Computed values

orthorhombic MoCr₂Si₆ in C222
functional: r²SCAN
field gradient Vzz (Mo): -4.76 ×10²¹ V/m²
field gradient's asymmetry (Mo): 0.78
quadrupole coupling size (Mo): 2.53 MHz
highest NQR line (Mo): 0.695 MHz
field gradient Vzz (Cr): -1.03 ×10²¹ V/m²
field gradient's asymmetry (Cr): 0.94

monoclinic NaTlP₂O₆ in C2/c
functional: r²SCAN
field gradient Vzz (Na): -2.62 ×10²¹ V/m²
field gradient's asymmetry (Na): 0.23
quadrupole coupling size (Na): 6.58 MHz
highest NQR line (Na): 3.32 MHz
field gradient Vzz (Tl): 3.24 ×10²¹ V/m²
field gradient's asymmetry (Tl): 0.53

monoclinic ZnGe₂Br₆ in C2/c
functional: r2SCAN+rVV10
field gradient Vzz (Zn): -0.78 ×10²¹ V/m²
field gradient's asymmetry (Zn): 0.72
quadrupole coupling size (Zn): 2.31 MHz
highest NQR line (Zn): 0.640 MHz
field gradient Vzz (Ge): -5.24 ×10²¹ V/m²
field gradient's asymmetry (Ge): 0.23

triclinic AgPSe₄ in P1̄
functional: r2SCAN+rVV10
field gradient Vzz (P): -0.63 ×10²¹ V/m²
field gradient's asymmetry (P): 0.93